Relaxed structures from a DFT study of O on N's site at the perfect basal screw dislocation in AlN (P63mc)

They can include metastable forms and reference structures, such as a clean host or a free molecule. Learned potentials proposed many of the starting structures, and made any amorphous part.

The defect in the dipole's cell (Al288N287O, charge +1), relaxed in r2SCAN:
576
Lattice="16.2484 -14.9327 1.5532 16.1962 14.9327 -1.5536 0 0 12.4276" pbc="T T T"
N 22.733 7.178 -0.663
Al 10.133 7.766 -0.596
Al 20.933 7.772 -0.477
N 20.94 9.665 -0.457
Al 11.934 10.243 -0.451
N 20.947 4.7 -0.359
Al 11.944 5.285 -0.381
N 11.93 7.182 -0.435
N 17.334 7.175 -0.362
Al 15.537 7.766 -0.356
N 15.538 9.66 -0.361
Al 17.332 10.253 -0.357
N 15.546 4.686 -0.27
Al 17.335 5.281 -0.28
N 17.327 12.148 -0.29
Al 15.534 12.736 -0.267
N 11.927 2.194 -0.155
Al 20.909 2.806 -0.187
N 17.327 2.193 -0.095
Al 15.533 2.789 -0.117
N 15.554 -0.297 0.13
Al 17.338 0.293 0.11
N 20.946 -0.306 0.205
Al 11.955 0.292 0.165
N 3.774 2.202 0.18
N 25.488 2.186 0.235
Al 29.069 2.789 0.16
N 17.345 -2.785 0.298
Al 15.552 -2.195 0.272
Al 22.71 0.307 0.295
N 11.96 -2.794 0.361
Al 20.95 -2.207 0.393
N 10.196 -0.304 0.355
Al 10.174 -2.189 0.504
Al 7.442 2.794 0.518
N 10.162 -5.263 0.62
Al 22.757 -4.673 0.631
N 22.748 -2.764 0.606
N 7.44 4.69 0.582
Al 25.496 5.315 0.582
Al 23.871 2.899 0.724
N 26.384 -5.265 0.934
Al 6.535 -4.667 0.929
N 23.696 4.705 0.944
N 9.214 7.178 0.942
Al 23.647 7.773 0.868
N 6.523 -2.772 0.959
Al 26.394 -2.197 1.046
Al 9.225 5.276 0.955
N 20.031 7.173 1.097
Al 12.839 7.766 1.125
N 12.841 9.66 1.109
Al 20.028 10.255 1.113
N 28.179 -2.794 1.193
Al 4.732 -2.196 1.17
N 26.397 -0.302 1.189
N 9.177 2.192 1.24
N 12.85 4.69 1.2
Al 20.031 5.283 1.194
N 14.635 7.176 1.197
Al 18.232 7.767 1.182
N 18.236 9.661 1.188
Al 14.636 10.248 1.192
Al 6.48 0.329 1.301
N 18.246 4.683 1.282
Al 14.641 5.28 1.265
N 14.632 12.144 1.27
Al 18.228 12.739 1.271
N 4.719 -0.3 1.37
N 31.778 -0.298 1.428
Al 28.174 0.281 1.383
N 20.028 2.181 1.422
Al 12.839 2.794 1.384
Al 18.223 2.785 1.435
Al 1.121 0.3 1.455
N 14.627 2.195 1.45
N 14.654 -12.741 1.659
Al 18.243 -12.135 1.692
N 12.869 -0.3 1.734
N 18.243 -0.301 1.691
Al 14.647 0.295 1.664
Al 20.024 0.281 1.713
N 28.151 2.184 1.702
N 18.256 -10.236 1.837
Al 14.669 -9.653 1.844
N 14.655 -2.788 1.841
Al 18.243 -2.203 1.845
Al 4.682 2.81 1.776
N 12.874 -10.249 1.902
Al 20.048 -9.639 1.927
N 14.655 -7.758 1.912
Al 18.251 -7.164 1.931
N 18.252 -5.269 1.924
Al 14.656 -4.682 1.918
N 20.037 -2.789 1.944
Al 12.863 -2.195 1.887
Al 9.22 0.279 1.901
N 6.436 2.181 1.937
Al 26.395 2.797 1.869
N 20.047 -7.744 2.018
Al 12.864 -7.163 1.982
N 12.862 -5.274 1.999
Al 20.047 -4.687 1.999
N 23.674 -0.247 2.008
N 9.236 -2.776 2.102
N 26.383 4.678 2.093
Al 6.505 5.274 2.125
N 9.25 -7.743 2.16
Al 23.668 -7.167 2.238
N 23.674 -5.26 2.209
Al 9.249 -4.672 2.192
Al 23.665 -2.181 2.171
N 22.732 7.153 2.444
N 7.454 -5.265 2.458
Al 25.467 -4.675 2.469
Al 7.454 -2.183 2.5
Al 22.734 5.262 2.534
Al 10.132 7.766 2.51
N 25.448 -2.765 2.556
N 10.157 4.688 2.556
Al 20.937 7.768 2.628
N 20.942 9.661 2.648
N 3.824 -2.784 2.724
N 7.5 -0.29 2.709
Al 25.421 0.275 2.749
N 20.953 4.659 2.75
Al 11.944 5.285 2.725
N 11.929 7.182 2.671
N 17.332 7.174 2.742
Al 15.536 7.766 2.749
N 15.538 9.66 2.745
Al 11.934 10.244 2.655
Al 17.332 10.252 2.749
Al 29.089 -2.202 2.774
Al 10.152 2.802 2.781
N 15.543 4.686 2.834
Al 17.332 5.28 2.824
N 17.327 12.147 2.816
Al 15.535 12.736 2.838
N 29.088 -0.305 2.921
N 2.026 -0.296 2.982
Al 3.807 0.312 2.972
Al 30.873 0.29 2.998
N 11.927 2.194 2.951
N 17.318 2.192 3.007
Al 15.526 2.789 2.987
Al 20.841 2.781 2.972
O 22.505 2.059 3.068
N 17.343 -12.735 3.221
Al 15.557 -12.144 3.23
N 15.551 -0.298 3.236
Al 17.333 0.292 3.219
N 20.912 -0.324 3.327
Al 11.954 0.292 3.272
N 3.774 2.202 3.287
Al 29.067 2.789 3.269
N 15.563 -10.246 3.383
Al 17.355 -9.648 3.398
N 17.344 -2.787 3.406
Al 15.551 -2.196 3.38
N 25.33 2.187 3.37
N 20.956 -10.224 3.48
Al 11.981 -9.649 3.486
N 11.953 -7.757 3.542
N 17.35 -7.753 3.476
Al 15.556 -7.166 3.467
N 15.555 -5.272 3.472
Al 17.349 -4.684 3.47
N 11.959 -2.796 3.468
Al 20.93 -2.223 3.507
N 10.196 -0.305 3.462
Al 22.674 0.222 3.487
Al 20.957 -7.165 3.59
N 20.96 -5.263 3.572
Al 11.959 -4.685 3.56
Al 10.173 -2.189 3.611
Al 7.442 2.794 3.625
Al 10.162 -7.16 3.706
N 10.161 -5.269 3.731
Al 22.753 -4.673 3.737
N 22.736 -2.763 3.713
N 7.44 4.69 3.689
Al 25.443 5.264 3.696
N 22.752 -7.756 3.766
N 26.383 -5.265 4.037
Al 6.536 -4.667 4.036
N 9.215 7.178 4.048
Al 23.643 7.764 3.974
N 6.523 -2.772 4.066
N 23.649 4.639 4.069
Al 9.226 5.276 4.062
Al 26.393 -2.193 4.153
Al 23.657 2.759 4.245
N 20.029 7.172 4.196
Al 12.839 7.766 4.231
N 12.842 9.659 4.215
Al 20.029 10.253 4.219
N 28.178 -2.793 4.299
Al 4.732 -2.196 4.277
N 26.402 -0.298 4.293
N 9.178 2.192 4.347
N 12.849 4.69 4.306
Al 20.024 5.284 4.302
N 14.635 7.177 4.303
Al 18.231 7.766 4.287
N 18.236 9.66 4.294
Al 14.636 10.248 4.298
Al 6.48 0.329 4.408
N 18.234 4.689 4.386
Al 14.64 5.28 4.371
N 14.634 12.144 4.375
Al 18.229 12.739 4.377
N 4.72 -0.3 4.477
N 31.779 -0.298 4.532
Al 28.174 0.283 4.487
N 19.963 2.183 4.538
Al 12.837 2.795 4.49
Al 18.19 2.792 4.55
Al 1.121 0.299 4.561
N 14.625 2.195 4.557
N 14.652 -12.742 4.766
Al 18.243 -12.135 4.799
N 12.868 -0.301 4.841
N 18.228 -0.306 4.803
Al 14.645 0.294 4.772
Al 20.001 0.29 4.834
N 28.134 2.187 4.796
N 18.256 -10.236 4.944
N 14.653 -2.789 4.949
Al 4.683 2.81 4.883
N 12.874 -10.251 5.011
Al 14.667 -9.653 4.952
Al 20.047 -9.639 5.034
N 14.655 -7.758 5.019
Al 18.25 -7.165 5.038
N 18.25 -5.27 5.032
Al 14.655 -4.684 5.025
Al 12.861 -2.196 4.994
Al 18.238 -2.204 4.956
Al 9.22 0.279 5.008
N 6.436 2.181 5.044
Al 26.368 2.795 4.959
N 20.046 -7.745 5.125
Al 12.863 -7.166 5.09
N 12.861 -5.276 5.105
Al 20.045 -4.689 5.112
N 20.032 -2.792 5.062
N 23.705 -0.305 5.1
N 9.235 -2.776 5.209
N 26.373 4.675 5.199
Al 6.505 5.274 5.232
N 9.235 -7.772 5.267
Al 23.669 -7.167 5.344
N 23.674 -5.26 5.314
Al 9.246 -4.673 5.299
Al 23.672 -2.209 5.288
N 7.453 -5.271 5.562
Al 25.471 -4.682 5.577
Al 7.453 -2.183 5.608
Al 22.721 5.265 5.645
N 22.73 7.159 5.552
Al 10.134 7.763 5.617
N 25.458 -2.776 5.665
N 10.157 4.688 5.663
Al 20.934 7.764 5.735
N 3.824 -2.786 5.83
N 7.499 -0.29 5.816
Al 11.944 5.284 5.832
N 11.931 7.181 5.778
N 17.332 7.177 5.85
N 20.94 9.66 5.754
Al 11.937 10.24 5.762
Al 29.091 -2.201 5.879
Al 25.443 0.262 5.864
N 22.644 2.16 5.883
Al 10.152 2.801 5.889
N 15.54 4.688 5.941
N 20.931 4.691 5.854
Al 17.329 5.284 5.932
Al 15.535 7.766 5.856
N 15.538 9.661 5.851
Al 17.332 10.252 5.856
N 17.328 12.147 5.922
Al 15.536 12.736 5.944
N 29.092 -0.303 6.023
Al 20.888 2.794 6.035
N 2.027 -0.296 6.088
Al 3.808 0.312 6.078
Al 30.875 0.291 6.102
N 11.927 2.194 6.059
N 17.303 2.192 6.122
Al 15.518 2.791 6.098
N 17.343 -12.735 6.328
Al 15.557 -12.143 6.336
N 15.546 -0.299 6.346
Al 17.327 0.294 6.33
N 20.934 -0.311 6.425
Al 11.954 0.292 6.379
N 3.775 2.202 6.393
Al 29.061 2.79 6.368
N 15.563 -10.246 6.489
Al 17.355 -9.648 6.505
N 17.341 -2.788 6.516
Al 15.548 -2.197 6.488
Al 22.695 0.308 6.524
N 25.386 2.184 6.489
N 20.957 -10.224 6.587
Al 11.969 -9.65 6.589
N 11.95 -7.758 6.647
N 17.35 -7.753 6.583
Al 15.556 -7.166 6.574
N 15.554 -5.273 6.579
Al 17.347 -4.684 6.578
N 11.958 -2.797 6.575
Al 20.944 -2.211 6.614
N 10.196 -0.305 6.568
Al 20.957 -7.168 6.697
N 20.96 -5.268 6.68
Al 11.956 -4.688 6.666
Al 10.173 -2.189 6.718
Al 7.442 2.794 6.732
Al 10.156 -7.169 6.806
N 10.159 -5.274 6.834
Al 22.753 -4.681 6.847
N 22.739 -2.779 6.824
N 7.44 4.69 6.796
Al 25.449 5.277 6.805
N 22.753 -7.757 6.873
N 26.386 -5.269 7.145
Al 6.535 -4.67 7.142
Al 23.644 7.766 7.08
N 6.522 -2.774 7.172
N 23.665 4.679 7.185
Al 9.226 5.275 7.169
N 9.216 7.176 7.156
Al 26.401 -2.202 7.261
Al 23.664 2.786 7.267
N 20.026 7.18 7.307
Al 12.84 7.764 7.339
N 12.843 9.658 7.322
Al 20.028 10.253 7.326
N 28.186 -2.797 7.406
Al 4.732 -2.197 7.383
N 26.421 -0.31 7.4
N 12.849 4.69 7.414
Al 20.019 5.289 7.406
N 14.636 7.177 7.411
Al 18.23 7.769 7.395
N 18.234 9.663 7.401
Al 14.637 10.247 7.406
Al 6.48 0.329 7.515
N 9.178 2.192 7.454
N 18.232 4.691 7.494
Al 14.64 5.281 7.48
N 14.637 12.143 7.482
Al 18.228 12.738 7.484
N 4.719 -0.301 7.584
N 31.781 -0.298 7.637
Al 28.186 0.282 7.593
N 19.986 2.191 7.622
Al 12.836 2.795 7.599
Al 18.205 2.792 7.647
Al 1.123 0.3 7.667
N 14.622 2.195 7.669
N 14.649 -12.74 7.868
Al 18.244 -12.135 7.905
N 12.867 -0.301 7.949
N 18.239 -0.301 7.906
Al 14.644 0.295 7.881
Al 20.017 0.299 7.929
N 28.151 2.185 7.906
N 18.257 -10.236 8.05
Al 4.682 2.809 7.99
N 12.87 -10.249 8.113
Al 14.665 -9.653 8.056
Al 20.048 -9.64 8.141
N 14.653 -7.758 8.126
Al 18.251 -7.164 8.145
N 18.252 -5.269 8.139
Al 14.654 -4.683 8.132
N 14.653 -2.789 8.057
Al 12.861 -2.196 8.101
Al 18.244 -2.201 8.061
Al 9.22 0.279 8.114
Al 26.387 2.799 8.051
N 20.047 -7.746 8.233
Al 12.861 -7.166 8.194
N 12.861 -5.276 8.211
Al 20.047 -4.686 8.217
N 20.037 -2.788 8.166
N 23.723 -0.301 8.188
N 6.436 2.18 8.151
N 9.236 -2.777 8.315
N 26.383 4.681 8.304
Al 6.505 5.273 8.339
N 9.24 -7.762 8.375
N 23.676 -5.264 8.423
Al 9.246 -4.674 8.403
Al 23.677 -2.202 8.385
Al 23.67 -7.17 8.452
N 7.453 -5.268 8.669
Al 25.472 -4.684 8.684
Al 7.454 -2.184 8.713
Al 22.725 5.279 8.743
N 22.729 7.171 8.661
Al 10.134 7.763 8.725
N 25.461 -2.78 8.771
N 10.158 4.688 8.771
Al 20.933 7.77 8.842
N 3.823 -2.785 8.936
N 7.5 -0.291 8.922
N 22.647 2.158 8.942
Al 11.945 5.284 8.94
N 11.931 7.181 8.886
N 20.939 9.664 8.863
Al 11.938 10.24 8.869
Al 29.095 -2.204 8.985
Al 25.453 0.261 8.953
Al 10.152 2.801 8.997
N 15.542 4.687 9.049
N 20.936 4.698 8.96
Al 17.331 5.283 9.04
N 17.332 7.177 8.958
Al 15.535 7.766 8.964
N 15.538 9.661 8.959
Al 17.331 10.253 8.964
N 17.327 12.148 9.03
N 29.101 -0.306 9.13
Al 20.896 2.801 9.124
Al 15.535 12.736 9.053
N 2.025 -0.296 9.196
Al 3.807 0.312 9.185
Al 30.881 0.292 9.209
N 11.927 2.194 9.167
N 17.317 2.194 9.226
Al 15.527 2.79 9.204
N 17.344 -12.735 9.433
Al 15.559 -12.143 9.439
Al 17.335 0.295 9.433
N 15.552 -0.297 9.451
N 20.941 -0.307 9.526
Al 11.954 0.292 9.486
N 3.774 2.202 9.5
Al 29.077 2.792 9.47
N 15.563 -10.245 9.593
Al 17.356 -9.648 9.61
N 17.345 -2.785 9.621
Al 15.551 -2.196 9.594
Al 22.703 0.305 9.602
N 25.411 2.189 9.59
N 20.957 -10.225 9.694
Al 11.975 -9.647 9.694
N 17.35 -7.753 9.689
Al 15.556 -7.165 9.68
N 15.556 -5.271 9.686
Al 17.349 -4.682 9.684
N 11.959 -2.795 9.682
Al 20.949 -2.208 9.717
N 10.196 -0.305 9.676
N 11.953 -7.754 9.755
Al 20.958 -7.166 9.804
N 20.963 -5.266 9.786
Al 11.958 -4.685 9.772
Al 10.173 -2.189 9.824
Al 7.442 2.793 9.839
Al 10.16 -7.161 9.91
N 10.161 -5.268 9.941
N 22.745 -2.772 9.928
N 7.44 4.69 9.903
Al 25.461 5.29 9.902
N 22.753 -7.758 9.98
Al 22.756 -4.677 9.952
Al 6.535 -4.668 10.248
Al 23.647 7.777 10.184
N 26.387 -5.269 10.253
N 6.522 -2.772 10.278
Al 23.7 2.8 10.274
N 23.673 4.683 10.283
Al 9.226 5.276 10.277
N 9.215 7.177 10.263
Al 26.404 -2.204 10.363
N 20.028 7.181 10.416
Al 12.84 7.765 10.447
N 12.842 9.659 10.432
Al 20.028 10.255 10.433
N 28.188 -2.799 10.512
Al 4.732 -2.197 10.49
N 26.43 -0.311 10.495
N 12.851 4.69 10.522
Al 20.023 5.29 10.512
N 14.636 7.176 10.519
Al 18.23 7.769 10.503
N 18.234 9.663 10.509
Al 14.636 10.248 10.514
Al 6.48 0.329 10.622
N 9.177 2.192 10.561
N 18.238 4.69 10.602
Al 14.642 5.28 10.587
N 14.633 12.144 10.591
Al 18.228 12.739 10.592
N 4.719 -0.3 10.691
N 31.779 -0.298 10.748
Al 28.195 0.282 10.695
N 20.006 2.196 10.73
Al 12.839 2.794 10.706
Al 1.121 0.3 10.775
N 14.628 2.196 10.775
Al 18.218 2.792 10.752
N 14.66 -12.741 10.974
Al 18.242 -12.135 11.012
N 18.247 -0.299 11.011
Al 14.647 0.295 10.986
Al 20.027 0.301 11.031
N 28.174 2.185 11.006
N 12.869 -0.3 11.056
Al 4.682 2.81 11.097
Al 26.425 2.811 11.13
N 12.877 -10.247 11.218
N 18.256 -10.236 11.157
Al 14.67 -9.651 11.163
Al 20.048 -9.639 11.248
N 14.656 -7.757 11.232
N 18.254 -5.268 11.245
Al 14.656 -4.682 11.238
N 14.654 -2.788 11.163
Al 12.862 -2.195 11.207
Al 18.247 -2.199 11.166
Al 9.22 0.279 11.222
N 20.047 -7.745 11.34
Al 12.865 -7.162 11.3
Al 18.251 -7.164 11.252
N 12.862 -5.273 11.318
Al 20.049 -4.684 11.322
N 20.041 -2.786 11.269
N 23.729 -0.291 11.301
N 6.435 2.18 11.258
N 9.236 -2.773 11.422
N 26.391 4.691 11.404
Al 6.505 5.274 11.446
N 9.243 -7.753 11.481
N 23.677 -5.261 11.53
Al 9.248 -4.669 11.51
Al 23.68 -2.195 11.488
Al 23.67 -7.167 11.559
N 7.455 -5.261 11.777
Al 25.472 -4.681 11.79
Al 7.453 -2.183 11.821
Al 22.725 5.297 11.833
N 25.463 -2.775 11.875
N 10.157 4.688 11.877
N 3.823 -2.784 12.044
N 7.499 -0.29 12.03
Al 25.468 0.255 12.04
Al 29.09 -2.203 12.095
N 22.658 2.158 12.081
Al 10.152 2.801 12.103
N 29.09 -0.304 12.244
N 2.025 -0.296 12.304
Al 3.807 0.312 12.293
Al 30.875 0.291 12.32
N 17.343 -12.735 12.542
Al 15.558 -12.143 12.55
N 15.563 -10.246 12.702
Al 17.356 -9.648 12.718
N 20.956 -10.224 12.801
Al 11.986 -9.642 12.8
N 17.35 -7.753 12.796
Al 15.557 -7.165 12.787
N 15.556 -5.271 12.793
Al 17.349 -4.682 12.79
N 11.957 -7.751 12.861
Al 20.959 -7.165 12.91
N 20.964 -5.264 12.892
Al 11.96 -4.683 12.879
Al 10.166 -7.153 13.014
N 22.753 -7.757 13.087
